Formula; Space group; System; Functional; DOS within ~0.4 eV of EF [states/eV per atom]
delta-WN; P-6m2; selenium atom occupying a nitrogen lattice site, 1-in-18 replacement; PBEsol; 0.503
tetragonal Sn4S5; I4/m; -; PBEsol+D3(BJ); 0.412
rhombohedral V7Al; R-3m; thallium atom occupying an aluminum lattice site, 1-in-4 replacement; HSE06; 0.784
monoclinic TiPt7; C2/m; tantalum atom occupying a titanium lattice site, 1-in-4 replacement; HSE06; 0.589
tetragonal ZrCo2BSi; I4mm; aluminum atom occupying a boron lattice site, 1-in-5 replacement; HISS; 0.255
triclinic Hf3Ta2S2Se8; P1; iodine atom occupying a selenium lattice site (site 1 of 8), 1-in-16 replacement; optB88-vdW; 0.259
β1-Cu3Al; -; zirconium atom occupying an aluminum lattice site, 1-in-8 replacement; PBEsol; 0.345
tetragonal Zr2PdCu3In2; P-4m2; silver atom occupying an indium lattice site, 1-in-8 replacement; r2SCAN; 0.326
Mg3Y3IrAgCu; P3; neutral Ir-on-Mg antisite, 27-atom cell; r2SCAN+SOC; 0.667
tetragonal ScNi2Cu4; I4/mmm; lutetium atom occupying a scandium lattice site, 1-in-4 replacement; r2SCAN; 0.626
monoclinic Zr3Pd2Zn7; C2/m; neutral missing zirconium atom (20-fold site), 36-atom host supercell; HISS; 0.648
MgTi2C; R-3m; Si substituting for C, 1 in 7; TM; 0.610